PBEsol predicts that a (010)-oriented surface of Al1 As2 Ga3 N2 (Cm) (thickness t = 7.1 Å) has a surface energy of 0.14 J/m2. r²SCAN+SOC gives a (110)-oriented surface of Au1 Mg1 Sr2 (P4/mmm) (thickness t = 8.1 Å) (remark: doubtful: it includes the strain energy of another functional's geometry) a surface energy of 0.54 J/m2. PBEsol gives the (0001) surface of Nb2W5 (R-3m) (12.9 Å film) a surface energy of 3.73 J/m2. r2SCAN predicts that a (100)-oriented surface of Mg2 P1 Ru2 (P4/mbm) (thickness t = 9.0 Å) has a surface energy of 1.94 J/m2. HSE06 predicts that a (110)-oriented surface of Fe1 Ga2 Y8 (C2/m) (thickness t = 14.3 Å) (remark: doubtful: it includes the strain energy of another functional's geometry) has a surface energy of 1.04 J/m2. PBEsol gives a (100)-oriented surface of Cd1 O4 Se1 (Pmn21) (thickness t = 9.9 Å) a surface energy of 0.36 J/m2. PET-OMAD-S (machine-learned potential) gives the (11-20) surface of YSc2Pd4Zn (R-3m) (6.8 Å film) a surface energy of 1.22 J/m2. r²SCAN+D3(BJ) predicts that a (100)-oriented surface of O2 Sn1 (Pnma) (thickness t = 9.2 Å) (remark: doubtful: it includes the strain energy of another functional's geometry) has a surface energy of 1.11 J/m2. PET-OMAD-S (machine-learned potential) gives the (10-10) surface of CaZnSn (P63mc) (8.0 Å film) a surface energy of 1.21 J/m2. PET-OMat-S (machine-learned potential) gives a (100)-oriented surface of Hg1 Na1 P1 S4 (I-4) (thickness t = 9.5 Å) (remark: doubtful: the cells may differ in a second way, such as a distortion that only some of them made, so their differences needn't come from the stated change) a surface energy of 0.10 J/m2. PET-MAD-S 1.6 (machine-learned potential) gives a (010)-oriented surface of Hf1 K2 Li2 Se4 (C2/m) (thickness t = 8.0 Å) a surface energy of 0.47 J/m2. r2SCAN gives a (110)-oriented surface of Al2 Fe1 Rh1 (P4/mmm) (thickness t = 4.1 Å) a surface energy of 1.77 J/m2. PET-MAD-S 1.6 (machine-learned potential) predicts that the (100) surface of Y2Pt2In (P4/mbm) (7.7 Å film) has a surface energy of 1.39 J/m2. PET-OMAD-S (machine-learned potential) predicts that a (001)-oriented surface of Mo1 O2 Rb2 S2 (C2/c) (thickness t = 4.2 Å) has a surface energy of 0.13 J/m2. PBEsol gives the (10-10) surface of CePtIn (P-62m) (6.5 Å film) a surface energy of 1.47 J/m2. PBEsol gives a (100)-oriented surface of Au1 Mg6 Zn1 (I4/mmm) (thickness t = 11.4 Å) a surface energy of 0.82 J/m2.